[HISS] Mg2Zn3S4Se (space group Imm2), (100) surface, 7.8 Å film: E_vac − E_VBM = 7.01 eV
[DFT-LDA] Pt3Ni7 (space group Pmm2), (110) surface, 8.4 Å film: N(E) within ~0.2 eV of EF = 1.817 states/eV per atom, spin polarisation of the electronic states near the Fermi level = -64.15 %, maximum local spin moment = 0.776 Bohr magnetons
[DFT (PBEsol)] α-cristobalite BeF2 (space group P41212), neutral fluorine vacancy (VF), Be-rich limit, 48-atom supercell: E_f = 2.20 eV
[DFT (r2SCAN)] NaPd3Ge2 (space group Imma), palladium-site copper (CuPd) (site 2 of 2), 1 out of 18: substitution energy = 1.10 eV